Simulation summary

Crystal & Symmetry & Functional & Result \\
\hline
InPb & No. 109 & r2SCAN meta-GGA & density 8.93 g cm⁻³; cohesive energy per atom 2.58 eV/atom; total DOS at the Fermi energy 0.37 per eV per atom \\
SmEr$_{9}$Bi$_{2}$Pt$_{2}$Sn$_{7}$Ge$_{2}$SiO$_{42}$ & No. 12 & r2SCAN meta-GGA & density 8.59 g cm⁻³; E$_{hull}$ (compound itself excluded from the hull) 41 meV/atom \\
WRe$_{2}$N & No. 156 & r2SCAN meta-GGA & density 18.93 g cm⁻³; cohesive energy per atom 7.11 eV/atom; total DOS at the Fermi energy 0.401 per eV per atom \\
CaAg$_{2}$GeTe$_{4}$ & No. 121 & r2SCAN meta-GGA & density 5.14 g cm⁻³; E$_{hull}$ (compound itself excluded from the hull) 68 meV/atom; cohesive energy per atom 3.08 eV/atom \\
Zn$_{3}$As$_{2}$S$_{6}$ & No. 217 & r2SCAN meta-GGA & density 3.43 g cm⁻³; E$_{hull}$ (compound itself excluded from the hull) 28 meV/atom; cohesive energy per atom 3.12 eV/atom \\
W2SeS3 & P-6m2 & r2SCAN+D4 & density 7.98 g cm⁻³; E$_{hull}$ (compound itself excluded from the hull) 10 meV/atom \\
SnGeO$_{4}$ & No. 14 & r2SCAN meta-GGA & density 6.65 g cm⁻³; E$_{hull}$ (compound itself excluded from the hull) 35 meV/atom; cohesive energy per atom 4.89 eV/atom \\
MgNbN$_{2}$ & No. 141 & r2SCAN meta-GGA & density 5.89 g cm⁻³; E$_{hull}$ (compound itself excluded from the hull) 61 meV/atom; cohesive energy per atom 5.68 eV/atom; total DOS at the Fermi energy 0.22 per eV per atom \\
Ge9Si & I-4m2 & r2SCAN meta-GGA & density 5.03 g cm⁻³; E$_{hull}$ (compound itself excluded from the hull) 4 meV/atom; cohesive energy per atom 3.95 eV/atom \\
Li$_{2}$CrF$_{4}$ & No. 12 & r2SCAN+U & density 3.01 g cm⁻³ \\
BiMnSnO$_{5}$ & No. 55 & r2SCAN+U & density 7.43 g cm⁻³; E$_{hull}$ (compound itself excluded from the hull) 43 meV/atom \\
LaZnPO & P4/nmm & r2SCAN+rVV10 & density 5.84 g cm⁻³; E$_{hull}$ (compound itself excluded from the hull) -114 meV/atom; cohesive energy per atom 5.18 eV/atom \\